Computed values

CuAu-ordered In$_{0.5}$Ga$_{0.5}$Sb, neutral Ga-on-Sb antisite defect, 32-atom cell, from the pure elements; SevenNet-0 (machine-learned potential); E$_{f}$ 0.68 eV
titanium nitride (TiN), neutral Ti vacancy, 32-atom cell, Ti-rich; GGA-PBEsol; E$_{f}$ 3.94 eV
ordered Mg$_{0.5}$Cd$_{0.25}$Hg$_{0.25}$Te (Pm, No. 6), neutral Mg vacancy (site 2 of 2), 32-atom cell, from the pure elements; GGA-PBEsol; E$_{f}$ 3.56 eV
Cd$_{5}$ZnS$_{6}$ (P3m1, No. 156), neutral S vacancy (site 3 of 6), 48-atom cell, from the pure elements; PET-OMat-S+D3(BJ) (machine-learned potential); E$_{f}$ 2.96 eV
Ti$_{2}$AlC MAX phase, neutral Al vacancy, 32-atom cell, from the pure elements; AM05 (remark: doubtful: it includes the strain energy of another functional's geometry); E$_{f}$ 3.10 eV
CaScPt$_{4}$ (F$\bar{4}$3m, No. 216), neutral Ca-on-Sc antisite defect, 24-atom cell, from the pure elements; SCAN (remark: doubtful: it includes the strain energy of another functional's geometry); E$_{f}$ 0.00 eV
KSbP$_{2}$S$_{7}$ (C2, No. 5), neutral Sb-on-S antisite defect (site 1 of 4), 33-atom cell, from the pure elements; AM05 (remark: doubtful: it includes the strain energy of another functional's geometry); E$_{f}$ 1.80 eV
iridium (Ir), neutral Ir vacancy, 27-atom cell, from the pure elements; GFN1-xTB (tight binding); E$_{f}$ -0.51 eV; vs observed: Ir (Fm-3m): vacancy formation energy = 1.97 eV
willemite-II silicon nitride, neutral interstitial N, 28-atom cell, N-rich; GGA-PBEsol; E$_{f}$ 4.71 eV
L12 FeNi$_{3}$, neutral Fe-on-Ni antisite defect, 32-atom cell, Ni-rich; GGA-PBEsol; E$_{f}$ 0.53 eV
gallium nitride (GaN), neutral H interstitial, 36-atom cell, N-rich; rSCAN (remark: doubtful: it includes the strain energy of another functional's geometry); E$_{f}$ 3.46 eV
BaNa$_{2}$S$_{2}$ (P$\bar{3}$m1, No. 164), neutral Na vacancy, 30-atom cell, from the pure elements; GGA-PBE (remark: doubtful: it includes the strain energy of another functional's geometry); E$_{f}$ 2.86 eV
Ti$_{5}$CP$_{4}$ (C2/m, No. 12), neutral Ti vacancy (site 3 of 3), 30-atom cell, from the pure elements; optB88-vdW (remark: doubtful: it includes the strain energy of another functional's geometry); E$_{f}$ 3.94 eV
ordered W$_{0.5}$Mo$_{0.5}$GeSi (P4mm, No. 99), neutral Si vacancy (next to 5 Ge, 4 Mo and 1 W), 24-atom cell, from the pure elements; optB88-vdW (remark: doubtful: it includes the strain energy of another functional's geometry); E$_{f}$ 1.30 eV
WS2 (P63/mmc), neutral W vacancy, 24-atom cell, S-rich; LDA+SOC (remark: doubtful: it includes the strain energy of another functional's geometry); E$_{f}$ 3.56 eV
SnGe7Si2 (Cm), neutral Ge-on-Sn antisite, 40-atom cell, from the pure elements; SCAN (remark: doubtful: it includes the strain energy of another functional's geometry); E$_{f}$ -0.43 eV
B$_{2}$NP (R3m, No. 160), neutral N vacancy, 28-atom cell, from the pure elements; GGA-PBEsol; E$_{f}$ 2.07 eV
rock-salt cadmium sulphide, neutral S vacancy, 32-atom cell, S-rich; PET-OMat-S (machine-learned potential); E$_{f}$ 2.06 eV
InGaS3 (R3c), neutral In vacancy, 30-atom cell, from the pure elements; GGA-PBE; E$_{f}$ 4.84 eV
ordered TiGe$_{0.5}$Si$_{1.5}$ (C2, No. 5), neutral Ti vacancy (next to 3 Ge and 7 Si), 36-atom cell, from the pure elements; GGA-PBE; E$_{f}$ 3.59 eV
calcium diantimonide (CaSb$_{2}$) (P2$_{1}$/m, No. 11), neutral Sb vacancy (8-fold site), 24-atom cell, Sb-rich; GGA-PBEsol (remark: doubtful); E$_{f}$ 0.97 eV
ordered Ta$_{0.5}$Nb$_{0.5}$Al$_{3}$ (Cmmm, No. 65), neutral Al vacancy (site 1 of 3), under -0.75% of biaxial strain in the (010) plane ({001} on the underlying tetragonal axes), 32-atom cell, from the pure elements; GGA-PBEsol; E$_{f}$ 2.23 eV
ordered ZnTe$_{0.25}$Se$_{0.5}$S$_{0.25}$ (P$\bar{4}$2m, No. 111), neutral interstitial Zn, 32-atom cell, from the pure elements; PET-OMAD-S (machine-learned potential); E$_{f}$ 2.34 eV
ordered Ga$_{0.5}$Al$_{0.5}$P (R3m, No. 160), neutral Ga vacancy, under +4.5% of biaxial strain in the (0001) plane ({111} on the underlying cubic axes), 28-atom cell, from the pure elements; SevenNet-0 (machine-learned potential); E$_{f}$ 3.26 eV
SnP3 (R-3m), neutral P vacancy, 32-atom cell, P-rich; GGA-PBE; E$_{f}$ 1.28 eV
half-Heusler lanthanum platinum bismuthide (F$\bar{4}$3m, No. 216), neutral H interstitial, 24-atom cell, from the pure elements; MACE-MPA-0 (machine-learned potential); E$_{f}$ 0.45 eV
WMoSSe3 (P3m1), neutral W-on-Se antisite (site 2 of 3), 24-atom cell, from the pure elements; MACE-MPA-0 (machine-learned potential) (remark: doubtful: it includes the strain energy of another functional's geometry); E$_{f}$ 4.60 eV
Cd2TeSe (C222), neutral Te vacancy, under -3.6% of biaxial strain in the (110) plane ({100} on the underlying cubic axes), 32-atom cell, from the pure elements; PET-MAD-S 1.6 (machine-learned potential); E$_{f}$ 2.64 eV
YScAlN$_{3}$ (Pm, No. 6), neutral Al vacancy (6-fold site), 24-atom cell, from the pure elements; GGA-PBE; E$_{f}$ 7.71 eV
ordered AlSe$_{0.75}$S$_{0.25}$ (Cm, No. 8), neutral Al-on-S antisite defect, 32-atom cell, from the pure elements; rev-vdW-DF2; E$_{f}$ 4.58 eV
ZrTi3N4 (Pm-3m), neutral Ti-on-Zr antisite, 32-atom cell, from the pure elements; LAK (remark: doubtful: it includes the strain energy of another functional's geometry); E$_{f}$ -0.73 eV
TiMoAlC (P$\bar{6}$m2, No. 187), neutral Ti vacancy, 32-atom cell, from the pure elements; PET-OMat-S (machine-learned potential); E$_{f}$ 4.04 eV